Calculated properties

1. extra H atom at an interstitial site near the amorphous HfO2/amorphous InGaZn4O7 interface, d = 2.7 Å from interface 1 into a-HfO2, bonding: 1 O (q = +1), 1 Ga + 1 Zn (q = -1): HISS (remark: one site in one model; shallow levels aren't counted) equilibrium charge state over the entire bandgap of amorphous InGaZn4O7 1 e
2. Al_Zn with added H near the a-Al2O3/a-InGaZn4O7 interface, d_int = 2.3 Å (in a-InGaZn4O7, from interface #1): DFT (r2SCAN) (remark: one site in one model; shallow levels aren't counted) equilibrium charge state over the entire bandgap of amorphous InGaZn4O7 2 e